Simulation summary

formula	symmetry	theory	remark	calculated band gap [eV]	expt.
AcZnAsO	P4/nmm	hybrid DFT (HSE06)	-	1.10	-
Cl8H2PdTl	#2	hybrid DFT (HSE06)	-	2.12	-
CrSe3Th	#62	hybrid DFT (HSE06)	-	1.62	-
Cl6Hg3Te2U	#14	hybrid DFT (HSE06)	-	3.14	Cl6Hg3Te2U (monoclinic): band gap 2.6 eV (approximate)
Au2BiSbSr	#11	hybrid DFT (HSE06)	-	0.00	-
CaAg2V4O12	P4/nbm	hybrid DFT (HSE06)	-	3.12	-
NpRbS2	#166	hybrid DFT (HSE06)	-	1.10	-
B6Sc2W	#191	DFT (r2SCAN)	-	0.00	-
BiCl6Tm	#5	hybrid DFT (HSE06)	4f levels left out	5.03	-
Zr7Co2Pt2	Imm2	DFT (r2SCAN)	-	0.00	-
CrMn2As4	C2/m	hybrid DFT (HSE06)	-	0.00	-
Br2FInPb	#59	hybrid DFT (HSE06)	-	3.01	-
Ru4Sn6Y	#121	DFT (r2SCAN)	-	0.00	-
Cl6LiNaTe	#163	r²SCAN+rVV10	-	3.40	-
C12H32Br2CoO10	#2	hybrid DFT (HSE06)	-	4.87	-
Ce5P6Sr	#12	r²SCAN+rVV10	-	0.00	-
Cs4Np3PaS12	#229	hybrid DFT (HSE06)	-	0.00	-
potassium chromite	#194	hybrid DFT (HSE06)	-	4.88	-
Ca2Ga12Pd	#123	DFT (r2SCAN)	-	0.00	-
KIn2PuI6	R3	hybrid DFT (HSE06)	-	1.96	-
ScPt3Ga2	P63/mmc	DFT (r2SCAN)	-	0.00	-
vanadium disulfide	#160	hybrid DFT (HSE06)	-	0.68	-
AlGa4Pd	#140	DFT (r2SCAN)	-	0.00	-
C2Cs2HgO6	#12	hybrid DFT (HSE06)	-	2.55	-